DFT results

[r2SCAN+U] Fe₂In₂O₇ (space group Fd-3m, no. 227): Bader partial charge averaged over Fe sites = 2.00 e, Bader partial charge averaged over In sites = 2.02 e, Bader partial charge averaged over O sites = -1.15 e
[r2SCAN+rVV10] Ac₃SiSe₂ (space group Immm, no. 71): Bader partial charge averaged over Ac sites = 1.73 e, Bader partial charge averaged over Si sites = -2.15 e, Bader partial charge averaged over Se sites = -1.52 e
[r2SCAN+rVV10] La6GeAs2Se3 (space group C2/m): Bader partial charge averaged over La sites = 1.61 e, Bader partial charge averaged over Ge sites = -1.89 e, Bader partial charge averaged over As sites = -1.76 e, Bader partial charge averaged over Se sites = -1.42 e
[DFT-r2SCAN] Mg8Al3 (space group P-1): Bader partial charge averaged over Mg sites = 1.35 e, Bader partial charge averaged over Al sites = -3.61 e
[r2SCAN+U] AgCrMo₂O₈ (space group P-3m1, no. 164): Bader partial charge averaged over Ag sites = 0.77 e, Bader partial charge averaged over Cr sites = 2.00 e, Bader partial charge averaged over Mo sites = 2.79 e, Bader partial charge averaged over O sites = -1.04 e
[r2SCAN+rVV10] C₁₀H₂₀I₈S₄ (space group P-1, no. 2): Bader partial charge averaged over C sites = -0.08 e, Bader partial charge averaged over H sites = 0.07 e, Bader partial charge averaged over S sites = 0.07 e, Bader partial charge averaged over I sites = -0.11 e
[r2SCAN+U+rVV10] TlYFeCl6 (space group C2): Bader partial charge averaged over Tl sites = 0.80 e, Bader partial charge averaged over Y sites = 2.18 e, Bader partial charge averaged over Fe sites = 1.38 e, Bader partial charge averaged over Cl sites = -0.73 e
[DFT-r2SCAN] LaPd₃Si₂ (space group C2/m, no. 12): Bader partial charge averaged over La sites = 1.60 e, Bader partial charge averaged over Pd sites = -0.66 e, Bader partial charge averaged over Si sites = 0.19 e
[DFT-r2SCAN] Ti₂Pt₂Zn (space group P4/mbm, no. 127): Bader partial charge averaged over Ti sites = 1.56 e, Bader partial charge averaged over Pt sites = -1.59 e, Bader partial charge averaged over Zn sites = 0.07 e
[r2SCAN+rVV10] C₂H₇ClN₄S (space group P2₁/c, no. 14): Bader partial charge averaged over C sites = 1.30 e, Bader partial charge averaged over H sites = 0.49 e, Bader partial charge averaged over N sites = -1.31 e, Bader partial charge averaged over S sites = 0.01 e, Bader partial charge averaged over Cl sites = -0.77 e
[DFT-r2SCAN] LuYN₂ (space group R-3m, no. 166): Bader partial charge averaged over Lu sites = 1.95 e, Bader partial charge averaged over Y sites = 1.96 e, Bader partial charge averaged over N sites = -1.95 e
[DFT-r2SCAN] CaPd₃Si₂ (space group Imma, no. 74): Bader partial charge averaged over Ca sites = 1.44 e, Bader partial charge averaged over Pd sites = -0.72 e, Bader partial charge averaged over Si sites = 0.37 e